Calculated properties

## 1T-palladium diselenide, input structure in space group C2/m
LDA results
calculated band gap: 0.00 eV
experiment: PdSe2 (Pbca): band gap = 0.4 eV (thermal gap)

## Si<sub>5</sub>C<sub>3</sub> [P-4m2, no. 115], under 1.5 GPa
TPSS results
volume: 11.8 Å³/atom

## Fr<sub>2</sub>ZrH<sub>6</sub> [P-3m1, no. 164]
HSE06 results
formation energy: -0.08 eV/atom

## NbNi<sub>6</sub>Si [P4/mmm, no. 123]
PBEsol results
formation energy: -0.39 eV/atom

## Sr<sub>2</sub>ZrPbO<sub>6</sub> [C2/m, no. 12]
DSH results
calculated smallest direct gap: 5.031 eV

## CuAl<sub>2</sub>S<sub>3</sub>I [Cm, no. 8], uniaxial [100] strain of +3%
r2SCAN results
calculated smallest direct gap: 2.042 eV

## C<sub>4</sub>H<sub>9</sub>NO<sub>4</sub>Se [Pc, no. 7], biaxially strained by -0.8% in the (001) plane
r²SCAN+D3(BJ) results
longest distance from H to its first shell of neighbours: 1.092 Å
strain normal to the (001) plane: 0.867 %

## ε-NbN [P63/mmc], at 1.5 GPa
r2SCAN results
lattice constant a: 2.976 Å
lattice constant c: 11.23 Å
density: 8.244 g/cm³
mean distance to the nearest neighbour: 2.210 Å
shortest distance from N to its first shell of neighbours: 2.201 Å
longest distance from N to its first shell of neighbours: 2.237 Å
experiment: NbN (hexagonal) at ambient pressure: density = 8.4 g/cm³; NbN (ε, hexagonal, P63/mmc) at ambient pressure: a = 2.959, c = 11.271 Å

## Ag<sub>2</sub>Cu<sub>3</sub> [I4/mmm, no. 139]
PET-MAD-S 1.6 (machine-learned potential) results
bulk modulus: 115 GPa

## Ba<sub>3</sub>SSe<sub>2</sub> [Immm, no. 71], strained +1.5% in shear between [001] and [100]
DD-r²SCANH results
calculated smallest direct gap: 3.652 eV

## Ru<sub>7</sub>Al<sub>3</sub> [C2/m, no. 12], under 2 GPa
r2SCAN results
volume: 13.5 Å³/atom

## In2Ga2PAs3 [Cc], P1 order with 58% unlike pairs
HSE06 results
calculated band gap: 0.83 eV

## AuAlGeSe<sub>4</sub> [I-4, no. 82]
LDA results
bulk modulus: 47 GPa

## RuSi<sub>2</sub> [Pnnm, no. 58], using the CoSi<sub>2</sub> cell parameters
N12 results
remark: doubtful: it relaxed to a cell whose proportions differ from the given one's by over 8%
density of states within about 0.4 eV of the Fermi level: 0.253 states/eV per atom

## Ti<sub>4</sub>NiAg [P4/mmm, no. 123], biaxially strained by -1% in the (110) plane
LDA results
density of states within about 0.2 eV of the Fermi level: 0.686 states/eV per atom

## platinous sulfide [P4<sub>2</sub>/m, no. 84], biaxially strained by -1% in the (100) plane
CAM-B3LYP results
calculated band gap: 4.10 eV
experiment: unstrained PtS (tetragonal, B17, P42/mmc): optical gap = 0.8 eV (polycrystal)

## ZrMn4In [F-43m], spins tetrahedral
r2SCAN results
density of states within about 0.2 eV of the Fermi level: 1.049 states/eV per atom
largest spin moment on one atom: 3.158 μB

## Hf2ZrN [Cmmm]
HSE12s results
transverse speed of sound in a polycrystal: 2.790 km/s
elastic Debye temperature: 354.1 K

## hexagonal vanadium diboride, using the MnB<sub>2</sub> cell parameters
SOGGA11 results
remark: doubtful: it relaxed to a cell whose proportions differ from the given one's by over 8%
density of states within about 0.4 eV of the Fermi level: 0.490 states/eV per atom

## CdHgOTe [P-4, no. 81], biaxially strained by +1.5% in the (001) plane
PBEsol results
volume: 24.1 Å³/atom

## 1T-vanadium(IV) telluride [P-3m1, no. 164], alternating spin-up and spin-down (10-11) planes
HSE06+D3(BJ) results
magnetic moment: 0.00 μB/atom

## SrPbW<sub>2</sub>S<sub>8</sub> [I-4, no. 82]
HSE06 results
remark: doubtful
hole mass (harmonic mean over directions): 0.900 m_e

## Sn2H2Cl4 [P21/c]
rVV10 results
hole mass (harmonic mean over directions): 1.817 m_e

## HfTiMo<sub>2</sub>O<sub>10</sub> [P-1, no. 2], uniaxial [001] strain of +2.4%
r2SCAN results
energy relative to the unstrained cell: 6.600 meV/atom
uniaxial stress, positive in tension: 5.777 GPa

## BaSbH [P1, no. 1], under biaxial strain of +3% in the (010) plane, other dimensions fixed
HSE06 results
calculated band gap: 1.01 eV

## Pb<sub>2</sub>LaNbO<sub>6</sub> [C2/m, no. 12]
evGW@r²SCAN results
remark: doubtful: the k-mesh, or the interpolation on it, may be too coarse
calculated smallest direct gap: 2.818 eV

## ZrSnS<sub>2</sub>Se<sub>2</sub> [P-3m1, no. 164]
PET-OMat-S+D3(BJ) (machine-learned potential) results
bulk modulus: 39 GPa

## Sc<sub>3</sub>Ni<sub>2</sub>Hg [P4/mmm, no. 123]
MS1 results
density of states within about 0.2 eV of the Fermi level: 0.680 states/eV per atom

## CuPbF<sub>6</sub> [P-31c, no. 163]
PBEsol+DMFT results
largest lasting moment of a d shell in the paramagnet: 0.946 μB
largest instantaneous moment of a d shell: 0.983 μB

## C<sub>2</sub>H<sub>6</sub>Zn [P2<sub>1</sub>/c, no. 14]
r²SCAN+D3(BJ) results
lattice constant a: 6.905 Å
lattice constant b: 7.055 Å
lattice constant c: 7.870 Å
density: 1.902 g/cm³
mean distance to the nearest neighbour: 1.185 Å
β of the conventional cell: 119.6 °

## Pd<sub>3</sub>Ni<sub>3</sub>Ag<sub>2</sub>AuIn<sub>6</sub> [R3, no. 146]
TM results
remark: doubtful: it includes the strain energy of another functional's geometry
formation energy: -0.23 eV/atom

## MnFeSi2 [P21]
OFR2 results
magnetic moment: 0.68 μB/atom